Simulation summary

tetragonal YHf2Rh3 in P4/mmm by PBEsol → density of electronic states g(E) within roughly 0.2 eV on either side of the Fermi level 0.794 states/eV per atom
Pd7In in I4/mmm, (100) surface, 3.9 Å film by SG4 → density of electronic states g(E) within roughly 0.2 eV on either side of the Fermi level 1.655 states/eV per atom
SrSc4Zn5, (110) film, about 7 Å thick (on the ordered crystal's own axes), with Ba for the outermost Sr by HSE06 → density of electronic states g(E) within roughly 0.2 eV on either side of the Fermi level 0.572 states/eV per atom
tetragonal Zr2Co2Al (100) in P4/mbm, 10.3-Å-thick slab by HSE06 → density of electronic states g(E) within roughly 0.2 eV on either side of the Fermi level 0.520 states/eV per atom